Computed values

Within r2SCAN meta-GGA, tetragonal Y-Ir-Ga compound Y3Ir2Ga in P4/mmm is found to have an absorption of a small sphere in water (400 to 700 nm) of 20 μm²/μm³ and an absorption of a small sphere in water (700 to 1350 nm) of 5.0 μm²/μm³.